Computed values

YV₂Co₂ (space group #139) by PBEsol -> volume 15.1 Å³ per atom
La₃Pd₄Ag₄ (space group #71), using the La₃Pd₄Zn₄ cell parameters by PBEsol -> bulk modulus 130 GPa
Sc₂S₂Se (space group #71), under +1.5% shear between [001] and [100] by WC -> electron effective mass 0.46 electron masses
Nb₅W₄ (space group #139), -0.5% biaxial strain parallel to (001) by OFR2 -> density of states within about 0.2 eV of the Fermi level 0.777 states/eV per atom, energy relative to the unstrained cell 1.213 meV/atom, mean in-plane stress, positive in tension -1.949 GPa